Simulation summary

* near-interface Al_Si in SiO2/4H-SiC (polar faces), 1.4 Å from the SiO2/4H-SiC(000-1) interface (C face, interface 2), on the SiC side, site bonded to 4 C: HISS (remark: one site in one model; shallow levels aren't counted) stable charge with the Fermi level at the VBM of 4H-SiC 0.00 e, stable charge with the Fermi level at the CBM of 4H-SiC -1 e
* [Pd(HSO4)(H2O)3]⁺ cation in water, square planar, singlet, ligand bound by 1 sulfuryl O, protonated at sulfuryl O; ligand, in any protonation state: sulfate: B3LYP-D4/C-PCM with no outer waters highest harmonic wavenumber 3764 cm-1
* one adsorbed Au atom on an Ir(110) substrate: transition-state theory on RPBE with PBEsol's prefactor (remark: the same calculation in r2SCAN+rVV10 missed its lab check on barriers) rate per path of hopping in the easiest direction (25 °C) 570000 s⁻¹, rate per path of hopping in the easiest direction (100 °C) 1.1e+07 s⁻¹, rate per path of hopping in the easiest direction (250 °C) 3.5e+08 s⁻¹, rate per path of hopping in the easiest direction (400 °C) 2.3e+09 s⁻¹
* AlH(CH3)2 on the Al-terminated RuAl(100) surface with a precoverage of 3.1 Cp per nm², simulation cell of 1.61 nm² in the surface plane: rev-vdW-DF2 (remark: an adsorbed state may be short-lived) shortest bond from adsorbate H to surface Al 1.76 Å, Al-C bond length within the adsorbate 1.97 Å, Al-H bond length within the adsorbate 1.74 Å
* Si0.5Ge0.5(100)-(2×1), with one Cl on each dimer atom, O atom (bonded to Si and Ge of the surface) of reacted O3 (split into 2 × O (on Si) and O (on Ge and Si)), coverage 0.82 per nm²: HSE06 ΔSCF on r2SCAN+rVV10 geometries (remark: not checked against measurements; one random arrangement of the alloy; other products may be lower) core-level O 1s binding-energy shift (relative to O bonded to O in gaseous O3) -5.18 eV
* amorphous In-Ga-O with In:Ga = 2:1, O atom (bonded to 2 In and 1 Ga at 1.83 to 2.16 Å), pristine structure from quench run 6: LAK on r2SCAN geometries (remark: such values missed their lab check; a learned potential made the glass) quadrupole coupling C_Q of ¹⁷O 5.32 MHz
* antipolar orthorhombic (Pbca) Hf0.5Zr0.5O2 with La on 6.25% of the cation sites, Ce on 3.12% of the cation sites and compensating vacancies on 1.56% of the O sites, stress-free, one quasi-random Zr15Hf14La2CeO63 cell: r2SCAN meta-GGA (remark: not checked against measurements) calculated band gap (counting any defect levels) 2.37 eV
* monoclinic HfO2, Sc–C complex (ScHf–CO), energetically preferred configuration in each charge state: HSE06 hybrid DFT (remark: it may have changed its form; not checked against measurements) change in formation energy at -2% biaxial strain in the (001) plane (charge +3, Fermi level at the valence band top) -261 meV
* reconstructed bare β-Ga2O3(010), recoil ejection of O from the surface, O bonded to 3 Ga atoms of the slab and 1.53 Å lower than the highest atom, initial velocity along the outward normal, 1.37 nm² supercell, T = 0 K: r2SCAN+rVV10 on r2SCAN geometries (remark: not checked against measurements) frozen-atom removal energy (to take neutral O far away with every atom frozen) 7.22 eV
* wurtzite AlN in P63mc, Hf on Al's site next to Sc on Al's site, in its lowest form at each charge: HSE06 hybrid DFT (remark: not checked against measurements) relaxation volume (charge 0) 16.6 Å³, slope of the formation energy with tensile biaxial strain in the (001) plane (charge 0) -366 meV/%, slope of the formation energy with tensile strain under uniaxial stress along [100] (charge 0, minimum over orientations) -143 meV/%, slope of the formation energy with tensile strain under uniaxial stress along [100] (charge 0, maximum over orientations) -113 meV/%
* tungsten on the gallium site near the interface of a-HfO2 on a-InGa3Zn2O8, 0.9 Å into the amorphous InGa3Zn2O8 from interface 2, at a site bonded to 4 O, Fermi level at the VBM of amorphous InGa3Zn2O8, against bcc W and α-Ga: HSE06 hybrid DFT (remark: one site in one model; includes a wider rearrangement of the stack; not converged with the cell's size; a hybrid's energy for a metal is a doubtful reference; not checked against measurements) formation energy (charge +3) -7.09 eV
* OsAl in Pm-3m, Pd migration by the vacancy mechanism, on Os's site, paired with a vacancy of Os, rich limits set by the pure elements or spontaneous vacancies, ignoring other compounds: r2SCAN meta-GGA (remark: this method missed its lab check; an upper bound; diffusion in real samples may be far faster) activation energy of diffusion with equilibrium vacancies (Os-rich) 4.30 eV, activation energy of diffusion with equilibrium vacancies (Al-rich) 3.42 eV